The (Ge_Al–Nᵢ) defect complex in aluminum nitride (charge +1, spin 1/2, about Cs symmetry, nucleus: Al with 4 N at 1.86 to 1.88 Å, 1.88 Å from the atom with the most spin) was studied in PBEsol on HSE06 geometries (remark: the isotropic part lacks core polarization), where its ²⁷Al isotropic hyperfine coupling constant equals -13.1 MHz and its ²⁷Al anisotropic hyperfine constant b (A∥ = a + 2b) equals -0.51 MHz.

The (Ga_Al–Cuᵢ) defect complex in α-alumina (space group No. 167) (charge 0, spin 1/2, about C3 symmetry, nucleus: Al with 6 O at 1.85 to 2.00 Å, 2.79 Å from the atom with the most spin, mean of 3 alike) was studied in DD-PBE0 on HSE06 geometries (remark: this charge is never the stable one; the isotropic part lacks core polarization), where its ²⁷Al isotropic hyperfine coupling constant equals -3.01 MHz and its ²⁷Al anisotropic hyperfine constant b (A∥ = a + 2b) equals 0.45 MHz.